Computed values

MACE-MPA-0 (machine-learned potential) predicts that MoGeSi (I4mm) has a Hill shear modulus of 143.7 GPa, an E$_{Hill}$ of 344.2 GPa, a c$_{11}$ of 381.8 GPa, a c$_{12}$ of 116.4 GPa, a c$_{13}$ of 84.62 GPa and a c$_{33}$ of 372.1 GPa.